First-principles data

We ran r2SCAN meta-GGA on a neutral Sb vacancy in Rh2Sb in Pnma (24-atom cell) and found that its average displacement of first-nearest-neighbor atoms away from the defect site is -0.081 Å and its largest displacement magnitude among host-lattice atoms is 0.601 Å.

When orthorhombic ZrTi2Co2Si3 in No. 63 is calculated with DFT-LDA (remark: doubtful: it includes the strain energy of another functional's geometry), the formation enthalpy is -0.90 eV atom⁻¹.

When orthorhombic Sc3AsSeS in No. 44 is calculated with BEEF-vdW, the density of states within about 0.4 eV of the Fermi energy is 0.505 states/eV per atom and the mixing energy relative to Sc3AsSe2 and Sc3AsS2 in the Immm structure is 4.506 meV/atom.

When sulfur-site oxygen in 2H-TaS2 (on 1 of 16 sublattice sites) is calculated with r2SCAN meta-GGA (remark: doubtful: it includes the strain energy of another functional's geometry), the ΔE_sub is -1.82 eV.

We ran rVV10 on a sheet of HfZr4Se10 in C2/m (2 layers) and found that its electron affinity χ is 5.27 eV.

We ran TM on monoclinic MgCd3SeSTe2 in No. 8 and found that its hole effective mass (harmonic mean over directions) is 0.284 m_e.

When a neutral nitrogen interstitial in hexagonal VWRh6 in No. 187 (24-site supercell) is calculated with HSE06 hybrid DFT, the density of states within about 0.4 eV of the Fermi energy is 0.542 states/eV per atom.

We ran HSE06 hybrid DFT on In substituting for Mg in MgYAu2 in Fm-3m (1 in 8) and found that its ΔE_sub is -0.01 eV.

When trigonal PdPtSb2 (10-10) in No. 164 (film thickness 3.6 Å) is calculated with DFT (PBEsol), the density of states within about 0.2 eV of the Fermi energy is 0.893 states/eV per atom.

We ran HSE06 hybrid DFT on lead-site cobalt in pyrite-type PbO2 in No. 205 (on 1 of 8 sublattice sites) (remark: doubtful) and found that its net μ_spin per cell is 1 Bohr magnetons and its maximum atom-resolved spin moment is 1.176 Bohr magnetons.

We ran DFT-LDA on hexagonal Co5Ni in No. 189 and found that its net spin moment is 1.39 μB per atom.

We ran r2SCAN+SOC on hexagonal Sc4C2SbTe (11-20) in No. 187 (film thickness 5.2 Å) (remark: doubtful) and found that its electron work function is 3.78 eV.

When carbon-site nitrogen (next to 2 Hf, 3 Ta and 1 V) in monoclinic HfTa4VC4 in No. 10 (on 1 of 16 sublattice sites) is calculated with r2SCAN meta-GGA, the density of states within about 0.4 eV of the Fermi energy is 0.341 states/eV per atom.

When a neutral hydrogen interstitial in monoclinic Ba2HgAsBi in No. 9 (30-site supercell) is calculated with TM, the calculated gap between the highest occupied and lowest unoccupied levels is 0.000 eV.

We ran PET-OMat-S (machine-learned potential) on Al substituting for Ge in pyrochlore Lu2Ge2O7 in Fd-3m (1 in 8) and found that its ΔE_sub is -2.17 eV.

We ran SG4 on orthorhombic PdCu5Zn6 (010) in No. 65 (film thickness 5.7 Å) (remark: doubtful: it includes the strain energy of another functional's geometry) and found that its specific surface energy is 1.56 J m-2.